Na2LiPaS4 (space group P2/m) by HSE06 → computed smallest direct gap 2.80 eV, computed band gap including spin-orbit coupling 2.64 eV, computed direct gap Eg,dir with spin-orbit coupling included 2.66 eV
Bi3W2SbO12 (space group P1, triclinic) by HSE06 → computed smallest direct gap 3.06 eV, computed band gap including spin-orbit coupling 2.73 eV, computed direct gap Eg,dir with spin-orbit coupling included 2.98 eV
BaMnBiF (space group P4/nmm, tetragonal) by HSE06 → computed smallest direct gap 1.42 eV
Na3Li(CO3)2 (space group C2/m) by HSE06 → computed smallest direct gap 6.33 eV, computed band gap including spin-orbit coupling 6.29 eV
CsAlH2 (space group Cmcm) by HSE06 → computed smallest direct gap 1.39 eV, computed band gap including spin-orbit coupling 1.39 eV
CsRbNaCl3 (space group P21/m, monoclinic) by HSE06 → computed smallest direct gap 5.99 eV, computed band gap including spin-orbit coupling 5.98 eV
C4H3Br3N2 (space group P-1) by HSE06 → computed smallest direct gap 4.42 eV, computed band gap including spin-orbit coupling 4.41 eV
Cs2KWF6 (space group R-3m, rhombohedral) by HSE06 → computed smallest direct gap 2.68 eV
CsCrO3Cl (space group Pnma, orthorhombic) by r2SCAN → computed smallest direct gap 3.12 eV
CaFe2I8 (space group C2/m, monoclinic) by r²SCAN+U+rVV10 → computed smallest direct gap 1.44 eV, computed band gap including spin-orbit coupling 1.27 eV
Ba2MgO3 (space group C2/c, monoclinic) by HSE06 → computed smallest direct gap 5.08 eV, computed band gap including spin-orbit coupling 5.07 eV
Sr4MnPdO8 (space group Cmmm, orthorhombic) by HSE06 → computed smallest direct gap 0.48 eV
AgIrSbO6 (space group P-31c, trigonal) by HSE06 → computed smallest direct gap 0.45 eV
Ba2Cr4GeSe10 (space group P-1, triclinic) by HSE06 → computed smallest direct gap 1.34 eV; vs experiment: band gap 0.64 eV (triclinic)
Ga2SbP (space group P-4m2, tetragonal) by HSE06 → computed smallest direct gap 0.86 eV, computed band gap including spin-orbit coupling 0.68 eV, computed direct gap Eg,dir with spin-orbit coupling included 0.68 eV
Mg3VBr8 (space group R-3m, rhombohedral) by HSE06 → computed smallest direct gap 4.26 eV